Computed values

clean Mo(110), C atom (bonded to H and 2 C, and to Mo of the surface; one of 2 alike) of intact adsorbed MgCp2, at a coverage of 0.89/nm² by PBEsol ΔSCF on r2SCAN+rVV10 geometries (remark: its lab check passed, but had no case like this; partly dissociated, with a bond stretched by over 18%) => C 1s binding energy (referenced to the Fermi level, calibrated to one measured line) 284.19 eV
pristine NiAl(110), surface Ni atom (bonded to 6 Al and 4 Ni, and to C of the adsorbate; level with the adsorbate-free surface's top heavy atom) beside adsorbed MgCp2 (with a ligand detached from its metal), at a coverage of 1.08/nm² by r2SCAN on r2SCAN+rVV10 geometries (remark: partly dissociated, with a bond stretched by over 18%) => ground-state q_Bader(Ni) -1.27 e, Bader charge on core-ionised Ni, counting the hole's positive charge -0.52 e
(La, P) co-doped monoclinic Hf0.5Zr0.5O2 (P21/c) with 3.12% La and 3.12% P on the cation sites, fully relaxed Hf15Zr15LaPO64 supercell, one special quasi-random structure by r2SCAN+rVV10 (remark: not checked against measurements) => calculated band-gap energy (counting any defect levels) 4.30 eV
amorphous SiO2 with 4.1 OH per nm², band of the N-C stretch of CH3 bonded to N (mixed with the N-C stretch of CH2 bonded to C and N; one mode per cell) at the reacting site after the step O-H* + (O)2Hf(NEtMe)2* → (O)3Hf(NEtMe)* + HNEtMe (earlier: Hf(NEtMe)4 binds at O-H and loses NEtMe as HNEtMe, then the grafted group loses NEtMe as HNEtMe to another O-H), 1.5 nm² cell by r2SCAN+rVV10 (remark: not checked against measurements; one small patch, and a learned potential made the glass; the product may have lower forms) => surface-normal component of the infrared intensity per cell 0.1 km/mol
wurtzite AlN [P63mc, hexagonal], Zr_Al–Y_Al pair, charge -1, spin 1, about Cs symmetry, nucleus: Al with 4 N at 1.86 to 1.94 Å, 3.31 Å from the atom with the most spin by HSE (remark: sensitive to the k-mesh) => ²⁷Al quadrupolar coupling constant 5.79 MHz, quadrupolar asymmetry parameter η_Q 0.59, integrated spin magnetization in the atom's Voronoi volume 0.007 electrons, s-orbital spin population in the atom's PAW sphere 0.001 electrons, local p-channel spin population (PAW-sphere projection) 0.002 electrons, atomic d spin population ρ_d (PAW sphere) 0.001 electrons
c-Si, C_i–Pt_Si pair, overall spin moment 1 μB when the defect charge is +1, 0 μB when it is 0, metastable arrangement when it is 0 by DD-r2SCAN (remark: the same atoms are lower as another defect; a lower electronic state was found; such barriers missed their lab check, and real ones can be far lower) => Marcus activation energy for electron capture by the defect in charge state +1 1.29 eV, classical barrier for hole capture at charge state 0 (configuration-coordinate diagram) 0.35 eV, Marcus barrier for hole capture in charge state 0 0.33 eV
cubic Y2O3 [Ia-3], Cu on Y's site, on the Y site with 6 O neighbours at a mean 2.28 Å, net spin 2 μB at charge 0 and 1 μB at charge -1, in a metastable form at charge -1 by HISS (remark: the host also self-traps holes; such values missed their lab check) => emission FWHM at 0 K for hole capture in charge state -1 0.46 eV
reaction WOCl4* → WCl4* + O* on Si-terminated tetragonal WSi2(112) precovered with 3.2 N(CH3)2 per nm², surface cell area 1.24 nm² by harmonic transition-state theory on rev-vdW-DF2 (remark: this method missed its lab check on clean surfaces' barriers; the barrier may be far too high, as the path may not begin at the reactant's lowest pose; the surface itself rearranges; the path may rise further; any barrier to entering the layer is left out; only an estimate, as no saddle converged; may be too fast, as any rise to the separated fragments isn't counted) => log10 of the probability of reaction per impinging gas molecule at 300 °C, provided the layer does not block it -0.2